Calculated properties

PdAl2 (Fm-3m), Ca substituting for Pd, 12.5% Ca
functional: r2SCAN
density of states within about 0.4 eV of the Fermi level: 0.316 states/eV per atom